When an In antisite on the Ca site in orthorhombic InCa3P3 (Pnma) (growth environment most conducive to this defect, lattice site 4c (0.27, 0.25, 0.29)) is calculated with r2SCAN with HSE06 band edges, the formation energy with Fermi level at valence band top (charge +1) is 0.19 eV and the formation energy with Fermi level at valence band top (charge -1) is 2.78 eV.
We ran r2SCAN with HSE06 band edges on an O monovacancy in pseudowollastonite-type BaGeO3 (8f (0.22, 0.41, 0.39), growth conditions giving the lowest defect formation energy) (remark: further charges may be stable) and found that its formation energy with Fermi level at valence band top (charge +2) is -2.71 eV, its formation energy with Fermi level at valence band top (charge +1) is -1.58 eV and its formation energy with Fermi level at valence band top (charge 0) is 0.45 eV.
We ran r2SCAN with HSE06 band edges on F on S's site in ZnS (P3m1) (site 1a at 0 0 0.34, in the growth that favours it most) and found that its formation energy with Fermi level at valence band top (charge +1) is -0.71 eV and its formation energy with Fermi level at valence band top (charge -1) is 4.34 eV.
When La replacing Sr in alpha-SrSiO3 (8f (0.09, 0.24, 0.5), growth conditions giving the lowest defect formation energy) is calculated with r2SCAN with HSE06 band edges (remark: further charges may be stable), the formation energy with Fermi level at valence band top (charge +1) is -4.23 eV and the formation energy with Fermi level at valence band top (charge -1) is 7.89 eV.
When La replacing Sr in cubic Y2SrO4 (Fd-3m) (at the chemical potential limit most favorable to the defect) is calculated with r2SCAN with HSE06 band edges (remark: further charges may be stable), the formation energy with Fermi level at valence band top (charge +1) is -4.24 eV.
We ran r2SCAN with HSE06 band edges on interstitial O in La2Si2O7 (C2/m) (in the growth that favours it most) and found that its formation energy with Fermi level at valence band top (charge +2) is 1.21 eV, its formation energy with Fermi level at valence band top (charge +1) is 1.25 eV, its formation energy with Fermi level at valence band top (charge 0) is 2.14 eV, its formation energy with Fermi level at valence band top (charge -1) is 4.93 eV and its formation energy with Fermi level at valence band top (charge -2) is 7.89 eV.
We ran r2SCAN with HSE06 band edges on Fe replacing In in chalcopyrite InAgS2 (I-42d) (at the chemical potential limit most favorable to the defect) and found that its formation energy with Fermi level at valence band top (charge +1) is 0.51 eV, its formation energy with Fermi level at valence band top (charge 0) is 0.32 eV and its formation energy with Fermi level at valence band top (charge -1) is 1.70 eV.
We ran r2SCAN with HSE06 band edges on O replacing As in orthorhombic CdSiAsP (I212121) (at the chemical potential limit most favorable to the defect) and found that its formation energy with Fermi level at valence band top (charge +1) is 1.37 eV, its formation energy with Fermi level at valence band top (charge 0) is 2.96 eV and its formation energy with Fermi level at valence band top (charge -1) is 3.49 eV.